{"formula": "the gas-phase dissociative ionization e⁻ + SbH2(NEtMe) → SbH(NEtMe)⁺ + H + 2 e⁻", "xc": "ωB97M-V//ωB97X-D3(BJ)", "remark": "not checked against measurements", "thermochemical threshold at 0 K [eV]": 9.31}
{"formula": "dissociative electron attachment to gas-phase Hf(SH)2 forming SH⁻ and Hf(SH)", "xc": "ωB97M-V//ωB97X-D3(BJ)", "remark": "not checked against measurements", "thermochemical threshold at 0 K [eV]": 1.81}
{"formula": "process AlCl(PH3)(g) + e⁻ → Al(PH3)(g) + Cl⁺(g) + 2e⁻", "xc": "PBE0-D3(BJ)//ωB97X-D3(BJ)", "remark": "not checked against measurements", "thermochemical threshold at 0 K [eV]": 17.80}
{"formula": "the gas-phase dissociative electron attachment e⁻ + WClBr3 → WBr3⁻ + Cl", "xc": "r²SCAN-D4//ωB97X-D3(BJ)", "remark": "not checked against measurements", "thermochemical threshold at 0 K [eV]": 2.13}
{"formula": "the gas-phase dissociative electron attachment e⁻ + GeH3F → GeH2F + H⁻", "xc": "PBE0-D3(BJ)//ωB97X-D3(BJ)", "remark": "not checked against measurements", "thermochemical threshold at 0 K [eV]": 2.85}
{"formula": "the gas-phase dissociative ionization e⁻ + SiCpF2 → SiF2 + Cp⁺ + 2 e⁻", "xc": "B2GP-PLYP-D3(BJ)//ωB97X-D3(BJ)", "remark": "not checked against measurements", "thermochemical threshold at 0 K [eV]": 9.28}
{"formula": "the gas-phase dissociative ionization e⁻ + SF3Cl → SF3 + Cl⁺ + 2 e⁻", "xc": "PBE0-D3(BJ)//ωB97X-D3(BJ)", "remark": "not checked against measurements", "thermochemical threshold at 0 K [eV]": 15.32}
{"formula": "gas-phase ion-pair formation e⁻ + GaMe(tBu) → GaMe⁺ + tBu⁻ + e⁻", "xc": "CCSD(T)//ωB97X-D3(BJ)", "remark": "not checked against measurements", "thermochemical threshold at 0 K [eV]": 8.90}